Relaxed structures from a DFT study of these cases:
- the reaction Hf* + F* + CH4(g) → Hf(CH3)* + HF(g) at the added Hf atom (originally bonded to 6 F) on HfF4(100) with one added HfF4 unit
- the reaction Hf(CH3)* + 3 F* → HfF3(CH3)(g) at the added Hf atom (originally bonded to 6 F) on HfF4(100) with one added HfF4 unit
- the reaction Hf* + 4 F* → HfF4(g) at the added Hf atom (originally bonded to 6 F) on HfF4(100) with one added HfF4 unit
- the reaction Hf* + 4 F* + CH4(g) → HfF3(CH3)(g) + HF(g) at the added Hf atom (originally bonded to 6 F) on HfF4(100) with one added HfF4 unit
- the etch reaction HfF4(s) + CH4(g) → HfF3(CH3)(g) + HF(g) of bulk HfF4 (C2/c)
- the reaction Hf* + F* + Al(CH3)3(g) → Hf(CH3)* + AlF(CH3)2(g) at the added Hf atom (originally bonded to 6 F) on HfF4(100) with one added HfF4 unit
- the reaction Hf* + 4 F* + Al(CH3)3(g) → HfF3(CH3)(g) + AlF(CH3)2(g) at the added Hf atom (originally bonded to 6 F) on HfF4(100) with one added HfF4 unit
- the added Hf atom (originally bonded to 6 F) carrying 1 CH3 (the surface has 1 F fewer) on HfF4(100) with one added HfF4 unit

They can include metastable forms and reference structures, such as a clean host or a free molecule. Learned potentials proposed many of the starting structures, and made any amorphous part.

A slab (CF131H3Hf33), relaxed in r2SCAN+rVV10 with the first 54 atoms held:
168
Lattice="12.5099 0 0 -3.1301 12.1119 0 0 0 35" pbc="T T F"
F 6.862 3.337 6
F -0.847 4.198 6.009
F -0.958 9.393 6
F 3.844 10.254 6.009
F 12.185 1.041 6.611
F 3.534 3.062 6.595
F 4.365 7.097 6.611
F 8.224 9.118 6.595
F 9.27 5.714 6.898
F 1.45 11.769 6.898
F 7.005 0.626 7.086
F -0.815 6.682 7.086
F 9.272 3.13 7.294
F 1.452 9.186 7.294
Hf 7.364 2.529 7.61
Hf 10.753 4.718 7.566
Hf -0.456 8.585 7.61
Hf 2.933 10.774 7.566
F 1.586 2.205 8.095
F 6.276 8.261 8.095
F 4.196 5.037 8.199
F 8.885 11.093 8.199
F 5.468 2.561 8.308
F 10.158 8.617 8.308
F 11.482 2.902 8.389
F 3.661 8.958 8.389
Hf -0.117 1.059 8.47
Hf 3.429 3.119 8.461
Hf 4.573 7.115 8.47
Hf 8.118 9.175 8.461
F 7.421 4.031 8.985
F -0.319 5.206 9.028
F -0.399 10.087 8.985
F 4.371 11.262 9.028
F 1.973 4.347 9.243
F 6.662 10.404 9.243
F 10.512 0.708 9.254
F 3.602 1.217 9.28
F 8.157 1.512 9.276
F 6.129 6.044 9.302
F 2.691 6.764 9.254
F 8.292 7.274 9.28
F 0.337 7.568 9.277
F -1.691 12.1 9.302
F 9.638 5.04 9.384
F 1.818 11.096 9.384
F 0.243 1.979 10.409
F 4.248 3.604 10.396
Hf 7.881 5.522 10.368
Hf 1.084 5.927 10.354
F 4.932 8.034 10.409
F 8.938 9.661 10.396
Hf 0.06 11.578 10.368
Hf 5.774 11.983 10.354
F 7.173 0.333 11.42
F 6.293 4.588 11.42
F 2.77 5.386 11.429
F -0.668 6.395 11.395
F 0.853 9.91 11.372
F -1.521 10.654 11.42
F 7.443 11.44 11.422
F 4.653 0.388 11.512
F 2.284 0.935 11.507
F 9.457 1.518 11.517
F 8.687 3.914 11.46
F 0.607 4.203 11.472
F 9.352 6.429 11.518
F 6.976 6.971 11.52
F 1.625 7.546 11.542
F 5.28 10.255 11.45
F -0.024 0.39 12.286
Hf 0.914 2.269 12.335
Hf 4.39 4.418 12.317
F 4.697 6.43 12.328
Hf 5.606 8.326 12.334
F 7.472 9.128 12.347
Hf 9.068 10.482 12.301
F 2.798 3.075 12.393
F 5.2 2.57 12.733
F 3.614 8.587 12.745
F 9.858 8.627 12.742
F 11.438 2.581 12.776
F 2.597 10.794 12.911
Hf 5.977 0.7 13.127
F 7.566 2.046 13.132
Hf 9.423 2.865 13.13
Hf 10.656 6.775 13.125
F -0.268 8.163 13.143
Hf 1.615 8.958 13.072
F 10.34 4.76 13.156
F -0.104 5.774 13.785
F 0.33 10.396 13.788
F 8.036 4.219 13.939
F 5.655 4.762 13.948
F 5.593 9.68 13.931
F -2.164 10.844 13.903
F 4.094 0.554 14.011
F 9.724 0.935 14.01
F 1.561 1.152 13.982
F 0.975 3.57 13.998
F 3.152 4.93 14.014
F 8.681 6.604 13.985
F 6.276 7.279 14.037
F 7.867 10.927 13.968
F 4.442 11.818 14.031
F 1.908 7.163 14.115
F 2.437 9.487 15.009
Hf -0.662 11.704 15.041
F 6.138 1.422 15.098
F 10.021 3.139 15.069
Hf 1.4 5.31 15.056
Hf 7.157 5.688 15.083
F -1.732 7.335 15.061
Hf 6.155 11.299 15.109
F -0.929 9.715 15.734
F -0.283 4.374 16.022
F 2.818 1.332 16.111
F 6.986 9.679 16.068
F 6.722 3.866 16.175
F 8.841 5.153 16.174
F 5.401 6.042 16.167
F 0.421 6.694 16.173
F 4.516 10.436 16.203
F 1.014 11.296 16.236
F 8.415 0.732 16.264
F 2.159 3.888 16.392
F 2.81 6.293 16.365
F 7.549 7.223 16.435
F -2.205 11.847 16.392
F 7.632 12.041 16.381
Hf 2.582 10.186 16.94
Hf 6.955 1.983 16.997
Hf 10.44 4.09 16.98
F 1.117 8.799 16.989
F 11.313 2.19 17.065
F 4.921 2.341 17.146
Hf -0.914 8.048 17.051
F 9.614 8.478 17.21
F 10.757 6.097 17.291
F 6.238 0.004 17.394
F 8.748 2.937 17.385
F 3.615 8.513 17.581
Hf 3.016 2.623 17.802
Hf 4.19 6.53 17.818
Hf 12.104 0.465 17.903
F 1.057 1.957 17.906
F 4.117 4.524 17.937
Hf 7.593 8.736 17.908
F -0.874 9.884 18.141
F 8.602 10.553 18.17
F 5.953 7.264 18.372
F 6.141 9.808 18.543
F 3.395 0.802 18.57
F 10.725 4.011 18.832
F -0.33 7.527 18.777
F 1.672 10.437 18.785
F 6.816 2.105 18.867
F 10.969 0.804 19.35
F -2.026 11.964 19.272
F 3.317 6.551 19.475
F 8.286 8.003 19.5
F 2.659 3.194 19.558
Hf -0.195 11.065 19.679
H -1.966 9.192 20.762
F 0.847 11.91 21.005
C -1.083 9.725 21.127
H -0.319 8.962 21.346
H -1.329 10.202 22.079

A slab (CF131H3Hf33), relaxed in r2SCAN+rVV10 with the first 54 atoms held:
168
Lattice="12.5099 0 0 -3.1301 12.1119 0 0 0 35" pbc="T T F"
F 6.862 3.337 6
F -0.847 4.198 6.009
F -0.958 9.393 6
F 3.844 10.254 6.009
F 12.185 1.041 6.611
F 3.534 3.062 6.595
F 4.365 7.097 6.611
F 8.224 9.118 6.595
F 9.27 5.714 6.898
F 1.45 11.769 6.898
F 7.005 0.626 7.086
F -0.815 6.682 7.086
F 9.272 3.13 7.294
F 1.452 9.186 7.294
Hf 7.364 2.529 7.61
Hf 10.753 4.718 7.566
Hf -0.456 8.585 7.61
Hf 2.933 10.774 7.566
F 1.586 2.205 8.095
F 6.276 8.261 8.095
F 4.196 5.037 8.199
F 8.885 11.093 8.199
F 5.468 2.561 8.308
F 10.158 8.617 8.308
F 11.482 2.902 8.389
F 3.661 8.958 8.389
Hf -0.117 1.059 8.47
Hf 3.429 3.119 8.461
Hf 4.573 7.115 8.47
Hf 8.118 9.175 8.461
F 7.421 4.031 8.985
F -0.319 5.206 9.028
F -0.399 10.087 8.985
F 4.371 11.262 9.028
F 1.973 4.347 9.243
F 6.662 10.404 9.243
F 10.512 0.708 9.254
F 3.602 1.217 9.28
F 8.157 1.512 9.276
F 6.129 6.044 9.302
F 2.691 6.764 9.254
F 8.292 7.274 9.28
F 0.337 7.568 9.277
F -1.691 12.1 9.302
F 9.638 5.04 9.384
F 1.818 11.096 9.384
F 0.243 1.979 10.409
F 4.248 3.604 10.396
Hf 7.881 5.522 10.368
Hf 1.084 5.927 10.354
F 4.932 8.034 10.409
F 8.938 9.661 10.396
Hf 0.06 11.578 10.368
Hf 5.774 11.983 10.354
F 7.166 0.32 11.421
F 8.671 3.909 11.442
F 6.284 4.591 11.416
F 2.769 5.395 11.434
F -0.669 6.38 11.4
F 0.853 9.961 11.447
F 5.29 10.254 11.444
F -1.525 10.654 11.419
F 7.455 11.444 11.417
F 4.673 0.384 11.502
F 2.29 0.926 11.511
F 9.448 1.514 11.516
F 0.604 4.207 11.471
F 9.348 6.451 11.503
F 6.97 6.964 11.531
F 1.616 7.567 11.514
F -0.01 0.387 12.306
Hf 0.913 2.268 12.332
Hf 4.387 4.422 12.316
F 4.685 6.439 12.348
Hf 5.604 8.327 12.337
Hf 9.073 10.483 12.305
F 2.783 3.079 12.362
F 7.477 9.124 12.352
F 5.172 2.57 12.744
F 11.436 2.582 12.746
F 3.604 8.616 12.715
F 9.869 8.633 12.732
Hf 5.973 0.708 13.123
F 7.553 2.079 13.116
Hf 9.424 2.873 13.118
F 10.337 4.761 13.072
Hf 10.646 6.771 13.107
F -0.262 8.123 13.121
Hf 1.615 8.932 13.114
F 2.548 10.803 13.06
F 8.067 4.245 13.936
F 5.677 4.766 13.934
F -0.184 5.765 13.874
F 5.586 9.683 13.914
F -2.14 10.829 13.929
F 4.046 0.522 13.963
F 9.751 0.981 14.014
F 1.576 1.18 13.993
F 0.945 3.582 13.988
F 3.171 4.857 14.022
F 8.696 6.615 13.992
F 1.925 7.035 14.004
F 0.276 10.278 13.952
F 7.871 10.944 13.954
F 4.49 11.86 13.958
F 6.265 7.272 14.057
F 10.07 3.22 15.041
F -1.735 7.426 15.043
F 2.334 9.266 15.045
F 6.1 1.426 15.075
Hf 1.409 5.296 15.051
Hf 7.159 5.687 15.086
Hf 6.153 11.319 15.086
Hf -0.652 11.739 15.064
F 6.97 9.685 16.031
F 2.899 1.354 16.129
F 6.792 3.847 16.121
F -0.227 4.432 16.102
F -1.035 9.905 16.084
F 4.5 10.51 16.133
F 8.415 0.781 16.212
F 8.889 5.219 16.198
F 5.402 5.903 16.224
F 0.485 6.806 16.162
F 1.058 11.3 16.212
F 2.199 3.824 16.336
F 2.813 6.178 16.337
F -2.269 12.038 16.304
F 7.482 7.221 16.435
F 7.592 12.05 16.368
Hf 6.961 1.989 16.991
F 11.315 2.223 16.988
Hf 10.454 4.101 16.983
Hf -0.958 8.063 16.987
Hf 2.627 10.19 16.98
F 4.929 2.463 17.148
F 9.556 8.514 17.06
F 3.721 8.383 17.156
F 0.98 8.946 17.244
F 6.209 0.084 17.332
F 8.776 2.952 17.376
F 10.865 6.132 17.363
Hf 3.017 2.598 17.784
Hf 4.171 6.537 17.809
Hf 12.065 0.503 17.887
F 1.04 2.057 17.863
Hf 7.582 8.76 17.879
F 3.894 4.518 18.149
F 8.605 10.577 18.129
F 5.917 7.258 18.398
F 6.127 9.823 18.505
F 3.405 0.744 18.552
F 10.775 4.006 18.829
F -0.967 8.277 18.842
F 2.672 10.134 18.848
F 6.827 2.165 18.853
F 0.997 0.008 19.226
F 10.823 0.871 19.241
F 3.14 6.777 19.355
F 8.298 7.974 19.427
F 2.676 2.746 19.706
Hf 2.641 0.503 20.596
F -0.451 10.804 21.082
F 4.275 1.095 21.325
H 0.543 2.136 21.437
C 1.146 1.363 21.925
H 0.46 0.587 22.282
H 1.612 1.823 22.802

A slab (CF131H3Hf33), relaxed in r2SCAN+rVV10 with the first 54 atoms held:
168
Lattice="12.5099 0 0 -3.1301 12.1119 0 0 0 35" pbc="T T F"
F 6.862 3.337 6
F -0.847 4.198 6.009
F -0.958 9.393 6
F 3.844 10.254 6.009
F 12.185 1.041 6.611
F 3.534 3.062 6.595
F 4.365 7.097 6.611
F 8.224 9.118 6.595
F 9.27 5.714 6.898
F 1.45 11.769 6.898
F 7.005 0.626 7.086
F -0.815 6.682 7.086
F 9.272 3.13 7.294
F 1.452 9.186 7.294
Hf 7.364 2.529 7.61
Hf 10.753 4.718 7.566
Hf -0.456 8.585 7.61
Hf 2.933 10.774 7.566
F 1.586 2.205 8.095
F 6.276 8.261 8.095
F 4.196 5.037 8.199
F 8.885 11.093 8.199
F 5.468 2.561 8.308
F 10.158 8.617 8.308
F 11.482 2.902 8.389
F 3.661 8.958 8.389
Hf -0.117 1.059 8.47
Hf 3.429 3.119 8.461
Hf 4.573 7.115 8.47
Hf 8.118 9.175 8.461
F 7.421 4.031 8.985
F -0.319 5.206 9.028
F -0.399 10.087 8.985
F 4.371 11.262 9.028
F 1.973 4.347 9.243
F 6.662 10.404 9.243
F 10.512 0.708 9.254
F 3.602 1.217 9.28
F 8.157 1.512 9.276
F 6.129 6.044 9.302
F 2.691 6.764 9.254
F 8.292 7.274 9.28
F 0.337 7.568 9.277
F -1.691 12.1 9.302
F 9.638 5.04 9.384
F 1.818 11.096 9.384
F 0.243 1.979 10.409
F 4.248 3.604 10.396
Hf 7.881 5.522 10.368
Hf 1.084 5.927 10.354
F 4.932 8.034 10.409
F 8.938 9.661 10.396
Hf 0.06 11.578 10.368
Hf 5.774 11.983 10.354
F 7.166 0.32 11.421
F 8.671 3.909 11.442
F 6.284 4.591 11.415
F 2.769 5.396 11.434
F -0.669 6.381 11.401
F 0.854 9.961 11.447
F 5.29 10.254 11.444
F -1.525 10.654 11.419
F 7.455 11.444 11.417
F 4.672 0.384 11.503
F 2.29 0.926 11.512
F 9.448 1.514 11.517
F 0.604 4.208 11.471
F 9.348 6.452 11.502
F 6.971 6.964 11.532
F 1.615 7.567 11.515
F -0.01 0.387 12.306
Hf 0.913 2.269 12.332
Hf 4.387 4.422 12.316
F 4.685 6.439 12.348
Hf 5.604 8.328 12.337
Hf 9.073 10.483 12.305
F 2.783 3.08 12.363
F 7.477 9.124 12.354
F 5.173 2.57 12.744
F 11.436 2.582 12.747
F 3.605 8.616 12.717
F 9.869 8.633 12.732
Hf 5.974 0.708 13.123
F 7.553 2.08 13.116
Hf 9.425 2.873 13.118
F 10.337 4.761 13.071
Hf 10.645 6.771 13.105
F -0.262 8.124 13.126
Hf 1.615 8.932 13.114
F 2.549 10.803 13.062
F 8.067 4.246 13.935
F 5.677 4.767 13.934
F -0.185 5.765 13.875
F 5.587 9.684 13.915
F 0.277 10.281 13.95
F -2.141 10.829 13.929
F 4.046 0.525 13.965
F 9.751 0.984 14.018
F 1.574 1.181 13.994
F 0.945 3.583 13.987
F 3.172 4.859 14.022
F 8.695 6.615 13.99
F 1.926 7.035 14.004
F 7.87 10.945 13.954
F 4.491 11.861 13.958
F 6.264 7.273 14.058
F 10.071 3.224 15.041
F -1.738 7.423 15.042
F 2.331 9.264 15.048
F 6.102 1.424 15.075
Hf 1.41 5.296 15.05
Hf 7.159 5.687 15.085
Hf 6.153 11.319 15.088
Hf -0.653 11.739 15.063
F 6.97 9.684 16.032
F 2.897 1.35 16.132
F 6.793 3.847 16.119
F -0.224 4.433 16.106
F -1.033 9.904 16.078
F 4.5 10.509 16.135
F 8.415 0.78 16.215
F 8.888 5.219 16.198
F 5.402 5.902 16.226
F 0.484 6.809 16.159
F 1.057 11.3 16.214
F 2.204 3.824 16.33
F 2.811 6.178 16.343
F -2.269 12.032 16.308
F 7.482 7.22 16.435
F 7.592 12.047 16.371
Hf 6.96 1.99 16.99
F 11.31 2.222 16.987
Hf 10.453 4.102 16.983
Hf -0.961 8.064 16.982
F 9.553 8.521 17.046
Hf 2.625 10.191 16.982
F 4.927 2.462 17.138
F 3.718 8.383 17.163
F 0.977 8.946 17.248
F 6.21 0.083 17.333
F 8.774 2.954 17.379
F 10.864 6.133 17.361
F 1.037 2.06 17.849
Hf 3.017 2.599 17.782
Hf 4.174 6.536 17.811
Hf 12.066 0.507 17.889
Hf 7.589 8.762 17.877
F 3.899 4.515 18.145
F 8.617 10.579 18.134
F 5.919 7.262 18.397
F 6.139 9.828 18.51
F 3.408 0.756 18.566
F 10.775 4.008 18.828
F -0.981 8.283 18.836
F 2.67 10.134 18.849
F 6.816 2.17 18.852
F 0.994 0.036 19.245
F 10.817 0.869 19.237
F 3.153 6.761 19.366
F 8.314 7.968 19.417
F 2.651 2.761 19.699
Hf 2.633 0.536 20.62
F -0.464 10.847 21.139
F 4.271 1.142 21.325
H 0.891 2.42 21.743
H 0.255 0.789 22.004
C 1.169 1.391 21.986
H 1.576 1.394 23.003

A slab (CF131H3Hf33), relaxed in r2SCAN+rVV10 with the first 54 atoms held:
168
Lattice="12.5099 0 0 -3.1301 12.1119 0 0 0 35" pbc="T T F"
F 6.862 3.337 6
F -0.847 4.198 6.009
F -0.958 9.393 6
F 3.844 10.254 6.009
F 12.185 1.041 6.611
F 3.534 3.062 6.595
F 4.365 7.097 6.611
F 8.224 9.118 6.595
F 9.27 5.714 6.898
F 1.45 11.769 6.898
F 7.005 0.626 7.086
F -0.815 6.682 7.086
F 9.272 3.13 7.294
F 1.452 9.186 7.294
Hf 7.364 2.529 7.61
Hf 10.753 4.718 7.566
Hf -0.456 8.585 7.61
Hf 2.933 10.774 7.566
F 1.586 2.205 8.095
F 6.276 8.261 8.095
F 4.196 5.037 8.199
F 8.885 11.093 8.199
F 5.468 2.561 8.308
F 10.158 8.617 8.308
F 11.482 2.902 8.389
F 3.661 8.958 8.389
Hf -0.117 1.059 8.47
Hf 3.429 3.119 8.461
Hf 4.573 7.115 8.47
Hf 8.118 9.175 8.461
F 7.421 4.031 8.985
F -0.319 5.206 9.028
F -0.399 10.087 8.985
F 4.371 11.262 9.028
F 1.973 4.347 9.243
F 6.662 10.404 9.243
F 10.512 0.708 9.254
F 3.602 1.217 9.28
F 8.157 1.512 9.276
F 6.129 6.044 9.302
F 2.691 6.764 9.254
F 8.292 7.274 9.28
F 0.337 7.568 9.277
F -1.691 12.1 9.302
F 9.638 5.04 9.384
F 1.818 11.096 9.384
F 0.243 1.979 10.409
F 4.248 3.604 10.396
Hf 7.881 5.522 10.368
Hf 1.084 5.927 10.354
F 4.932 8.034 10.409
F 8.938 9.661 10.396
Hf 0.06 11.578 10.368
Hf 5.774 11.983 10.354
F 7.167 0.32 11.421
F 8.671 3.91 11.444
F 6.284 4.591 11.415
F 2.769 5.395 11.434
F -0.67 6.381 11.4
F 0.854 9.961 11.447
F 5.29 10.254 11.444
F -1.524 10.654 11.42
F 7.454 11.444 11.417
F 4.673 0.384 11.502
F 2.29 0.927 11.511
F 9.448 1.514 11.516
F 0.604 4.208 11.471
F 9.348 6.451 11.503
F 6.97 6.964 11.531
F 1.615 7.567 11.515
F -0.011 0.387 12.304
Hf 0.913 2.269 12.331
Hf 4.387 4.421 12.316
F 4.684 6.439 12.349
Hf 5.604 8.327 12.336
Hf 9.073 10.483 12.306
F 2.783 3.079 12.362
F 7.477 9.124 12.353
F 5.172 2.57 12.744
F 11.436 2.583 12.747
F 3.604 8.616 12.716
F 9.869 8.633 12.734
Hf 5.973 0.708 13.123
F 7.553 2.079 13.115
Hf 9.425 2.872 13.119
F 10.337 4.761 13.073
Hf 10.646 6.771 13.106
F -0.262 8.124 13.125
Hf 1.615 8.932 13.114
F 2.549 10.803 13.061
F 8.066 4.243 13.939
F 5.678 4.766 13.934
F -0.182 5.765 13.871
F 5.586 9.683 13.914
F 0.276 10.282 13.95
F -2.142 10.83 13.931
F 4.047 0.524 13.963
F 9.75 0.981 14.015
F 1.573 1.179 13.991
F 0.947 3.582 13.988
F 3.173 4.856 14.024
F 8.695 6.613 13.99
F 1.927 7.036 14.004
F 7.87 10.944 13.954
F 4.489 11.86 13.959
F 6.265 7.273 14.057
F 10.071 3.221 15.041
F -1.737 7.421 15.042
F 2.331 9.265 15.047
F 6.102 1.427 15.075
Hf 1.41 5.297 15.05
Hf 7.159 5.687 15.086
Hf 6.153 11.318 15.087
Hf -0.652 11.74 15.063
F 6.968 9.684 16.032
F 2.897 1.362 16.118
F 6.79 3.848 16.126
F -0.229 4.436 16.098
F -1.034 9.905 16.08
F 4.499 10.508 16.135
F 8.416 0.779 16.214
F 8.889 5.219 16.198
F 5.402 5.905 16.222
F 0.485 6.808 16.161
F 1.057 11.302 16.212
F 2.193 3.828 16.343
F 2.815 6.18 16.337
F -2.265 12.038 16.31
F 7.482 7.22 16.435
F 7.592 12.048 16.368
Hf 6.964 1.988 16.992
F 11.321 2.223 16.981
Hf 10.455 4.101 16.981
Hf -0.961 8.064 16.985
Hf 2.625 10.191 16.982
F 9.554 8.517 17.051
F 4.931 2.455 17.153
F 3.718 8.384 17.165
F 0.976 8.948 17.246
F 6.211 0.083 17.332
F 8.779 2.952 17.375
F 10.864 6.132 17.365
Hf 3.017 2.593 17.781
Hf 4.172 6.535 17.81
Hf 12.063 0.505 17.889
F 1.039 2.055 17.871
Hf 7.584 8.759 17.878
F 3.9 4.516 18.143
F 8.608 10.576 18.13
F 5.919 7.257 18.398
F 3.388 0.727 18.528
F 6.131 9.822 18.51
F 10.781 4.002 18.826
F -0.977 8.286 18.839
F 6.835 2.164 18.855
F 2.661 10.139 18.85
F 0.981 0.013 19.247
F 10.808 0.875 19.229
F 3.141 6.765 19.357
F 8.311 7.972 19.421
F 2.7 2.732 19.706
Hf 2.657 0.474 20.585
F -0.478 10.78 21.091
F 4.337 1.017 21.243
H 0.565 2.086 21.446
C 1.249 1.403 21.96
H 0.643 0.649 22.471
H 1.772 1.985 22.724
